Computed values

| Formula | Space group | Method | Remark | Result |
|---|---|---|---|---|
| CF4 | C2/c | r2SCAN+rVV10 | - | electron density of states mass 0.66 m_e; effective density of conduction states at 300 K 1.3e+19 per cm³; distance to the next conduction band 2.44 eV; hole mass 17 m_e; hole density of states mass 30 m_e; effective density of valence states at 300 K 4.1e+21 per cm³ |
| ZnAl4 intermetallic | I4/m | DFT-r2SCAN | - | reflectance (450 nm) 89 %; reflectance (550 nm) 87 %; reflectance (633 nm) 83 %; reflectance (650 nm) 82 % |
| Y3CoCu | C2/m | DFT-r2SCAN | - | log moment slope with log volume 2.75; hydrostatic bulk modulus 47.2 GPa |
| KMnNpO6 | P312 | DFT-r2SCAN | - | net moment 0.00 μB per atom |
| AlGdCO | R-3m | DFT-r2SCAN | - | effective density of valence states at 300 K 2.6e+19 per cm³; distance to the next valence band of its spin 0.00 eV; distance to the valence top of the other spin 0.45 eV |
| TaMnB | Pmma | DFT-r2SCAN | - | mean Bader charge (Ta) 1.33 e; mean Bader charge (Mn) -0.11 e; mean Bader charge (B) -1.22 e |
| ordered HfSe1.5S1.5 | Pm | r2SCAN+rVV10 | - | bulk over shear modulus 1.69; longitudinal sound speed 3.31 km/s; transverse sound speed 1.90 km/s; mean sound speed 2.11 km/s; Debye temperature 223 K; minimum lattice thermal conductivity 0.50 W/(m K) |
| V13Cr3 | Amm2 | DFT-r2SCAN | - | largest spin moment within a sphere 1.71 μB |
| RuRbAsO6 | P312 | DFT-HSE06 | - | calculated band gap 1.75 eV |
| Tb3Zn11 intermetallic | Immm | DFT-r2SCAN | - | states at the Fermi level per eV per atom of its element (Tb 5d) 1.05; states at the Fermi level per eV per atom of its element (Zn 3d) 0.010 |
| Na2BiSbO4 | C2 | DFT-HSE06 | - | calculated least direct gap 2.03 eV |
| yttrium hafnium nitride (Y2HfN3) | Immm | DFT-r2SCAN | - | plasma frequency 5.17 eV; rms Fermi velocity 8.89 ×10⁵ m/s; resistivity times mean free path 16.6 ×10⁻¹⁶ Ω m²; lowest plasma frequency 4.89 eV; highest plasma frequency 5.48 eV; resistivity times mean free path along best axis 15.1 ×10⁻¹⁶ Ω m² |
| In5S5Cl | P2_1/m | DFT-r2SCAN | - | nearest neighbours (In–S) 2.52 Å; nearest neighbours (In–Cl) 2.78 Å |
| NbNi14Si | P4/mmm | DFT-r2SCAN | - | calculated band gap 0.00 eV |
| Ca2MgAg3 intermetallic | P-3m1 | DFT-r2SCAN | - | mean Bader basin volume (Ca) 14.2 Å³; mean Bader basin volume (Mg) 8.8 Å³; mean Bader basin volume (Ag) 33.2 Å³ |
| PtNiSbO6 | P4_2nm | DFT-HSE06 | - | sizes of the largest moments within atomic spheres (Ni) 1.77 μB; sizes of the largest moments within atomic spheres (Pt) 0.34 μB; sizes of the largest moments within atomic spheres (O) 0.18 μB |
| silver indium tin selenide (AgInSnSe4) | Imma | r2SCAN+rVV10 shifted to the HSE06 gap | - | calculated onset above band gap 0.27 eV; onset of direct absorption at 10 per μm 2.00 eV; direct absorption at 589 nm 12 per μm; efficiency of an ideal solar cell 0.5 μm thick by direct absorption 16.5 % |
| La3AgZn8 intermetallic | R3m | DFT-r2SCAN | metallic, and in good metals electrons carry most of the heat | bulk over shear modulus 5.27; longitudinal sound speed 3.27 km/s; transverse sound speed 1.27 km/s; mean sound speed 1.44 km/s; Debye temperature 159 K; minimum lattice thermal conductivity 0.44 W/(m K) |
| YAsS | P4/nmm | DFT-r2SCAN | - | energy of formation -1.78 eV per atom |
| Ca2Ni3AlAs4 | P-4m2 | DFT-r2SCAN | - | field gradient Vzz (Ca) 0.88 ×10²¹ V/m²; field gradient's asymmetry (Ca) 0.24; quadrupole coupling size (Ca) 0.867 MHz; highest NQR line (Ca) 0.185 MHz; field gradient Vzz (Al) -0.42 ×10²¹ V/m²; field gradient's asymmetry (Al) 0.00 |
| (NO2)RhF6 | P2/m | r2SCAN+rVV10 | - | electron mass (along a) 7.9 m_e |
| lithium nickel palladium fluoride (LiNiPdF6) | P4_2nm | DFT-HSE06 | - | calculated band gap 2.63 eV |
| InNbO4 | Cmmm | DFT-r2SCAN | - | quadrupole coupling size (Nb) 88.6 MHz; highest NQR line (Nb) 13.5 MHz |
| Mg2FeGa3 intermetallic | Cmcm | DFT-r2SCAN | - | resistivity times mean free path along worst axis 19.0 ×10⁻¹⁶ Ω m²; spin polarisation of current 49 % |
| AgHfO(PO4) | C2/c | DFT-r2SCAN | - | electron mass (along b) 0.43 m_e; electron mass (at 5° from a) 0.60 m_e; electron mass (at 5° from the normal to the ab plane) 0.64 m_e |
| iridium zinc gallium boride (Ir5Zn2GaB2) | P4/mbm | DFT-r2SCAN | - | states at the Fermi level per eV per atom of its element (Ir 5d) 0.26; states at the Fermi level per eV per atom of its element (Zn 3d) 0.009; states at the Fermi level per eV per atom of its element (Ga 4s) 0.011; states at the Fermi level per eV per atom of its element (Ga 4p) 0.17; states at the Fermi level per eV per atom of its element (B 2p) 0.13 |
| zirconium gold zinc carbide (Zr4AuZnC2) | P-6m2 | DFT-r2SCAN | - | electrons per atom (filled shells, C 2p) 3.3; band centre from the Fermi level (filled shells, C 2p) -3.11 eV |
| calcium lanthanum magnesium oxide (CaLa2MgO) | P4/mmm | r2SCAN+rVV10 | - | plasma frequency 3.30 eV; rms Fermi velocity 3.73 ×10⁵ m/s; resistivity times mean free path 17.5 ×10⁻¹⁶ Ω m²; lowest plasma frequency 2.79 eV; highest plasma frequency 3.52 eV; resistivity times mean free path along best axis 15.4 ×10⁻¹⁶ Ω m² |
| zirconium vanadium telluride (ZrVTe4) | C2/m | r2SCAN+rVV10 | - | net moment 0.00 μB per atom |
| BaCuCO3F2 | Pbcm | DFT-r2SCAN | - | elastic constant (C44) 35.1 GPa; elastic constant (C55) 29.0 GPa; elastic constant (C66) 48.3 GPa |
| ThSiTe | I4/mmm | r2SCAN+rVV10 | - | interband ε2 (0.5 eV) 14; interband ε2 (0.75 eV) 3.6; interband ε2 (1 eV) 3.2; interband ε2 (1.25 eV) 5.3; interband ε2 (1.5 eV) 8.0; interband ε2 (2 eV) 8.7 |
| palladium tin sulfide (Pd6Sn2S) | P-62m | DFT-r2SCAN | - | volume 16.3 Å³ per atom |